Calculated properties

DD-r²SCAN gives an interstitial K atom in quartz (SiO₂) (P3₂21) (net spin 1 μB at charge 0 and 0 μB at charge -1, in a metastable form at charge -1) (remark: one charge is never the lowest (negative U)) a trap level Et − Ev (0/-1) of 9.11 eV and a trap depth Ec − Et (0/-1) of 1.47 eV.
HSE06 predicts that tantalum adatom on a free-standing trigonal-prismatic (2H) WSe₂ monolayer (remark: the same atoms are lower as another defect; such values missed their lab check) has a trap level Et − Ev (+1/0) of 0.92 eV, a trap depth Ec − Et (+1/0) of 1.15 eV, an ε(+1/0) vs. vacuum of -4.55 eV, a trap level Et − Ev (0/-1) of 1.69 eV, a trap depth Ec − Et (0/-1) of 0.38 eV and an ε(0/-1) vs. vacuum of -3.78 eV.
r²SCAN+rVV10 with spin–orbit coupling gives Ag on S's site in free-standing monolayer 2H-MoS2 (remark: such values missed their lab check) a trap level Et − Ev (+1/0) of 0.59 eV, a trap depth Ec − Et (+1/0) of 1.14 eV, an ε(+1/0) vs. vacuum of -5.54 eV, a trap level Et − Ev (0/-1) of 1.55 eV, a trap depth Ec − Et (0/-1) of 0.18 eV and an ε(0/-1) vs. vacuum of -4.58 eV.
r²SCAN with HSE06 band edges + a hydrogenic model with r²SCAN's band mass gives substitutional Br on the O site in wurtzite ZnO (remark: the host's gap may be too narrow; this method missed its lab check) a trap level Et − Ev (+1/0) of 2.51 eV and a trap depth Ec − Et (+1/0) of 0.03 eV.
r²SCAN+rVV10 with spin–orbit coupling gives a single Pt atom adsorbed on a suspended h-BN monolayer (remark: such values missed their lab check) a trap level Et − Ev (+1/0) of -0.34 eV, an ε(+1/0) vs. vacuum of -6.38 eV, a trap level Et − Ev (0/-1) of 3.39 eV and an ε(0/-1) vs. vacuum of -2.65 eV.
r2SCAN gives O_i in a-Ga-Zn-O (Ga:Zn = 5:1) (at a site where it rests at charge 0 as a peroxide ion, with O bonded to Zn at 2.05 Å, Ga at 2.11 Å, Ga at 2.34 Å, and O bonded to Ga at 1.83 Å) (remark: a learned potential made the glass; not checked against measurements, and a related check on crystals missed; one site in one model) a trap level Et − Ev (0/-2) of 0.86 eV.
r2SCAN gives O_i in a-In-Ga-O (In:Ga = 3:1) (at a site where it rests at charge 0 as a peroxide ion, with O bonded to In at 2.16 Å, In at 2.25 Å, In at 2.45 Å, and O bonded to Ga at 2.01 Å, In at 2.10 Å) (remark: a learned potential made the glass; not checked against measurements, and a related check on crystals missed; one site in one model) a trap level Et − Ev (0/-2) of 0.89 eV.
r²SCAN with HSE06 band edges gives an interstitial Cu atom in ferroelectric orthorhombic HfO₂ (remark: a lower state may be missing; less sure for a partly filled d or f shell; the carriers may be the host's own; the host's gap may be too narrow) a trap level Et − Ev (+2/+1) of 1.99 eV, a trap depth Ec − Et (+2/+1) of 4.10 eV, a trap level Et − Ev (+1/-1) of 4.62 eV and a trap depth Ec − Et (+1/-1) of 1.47 eV.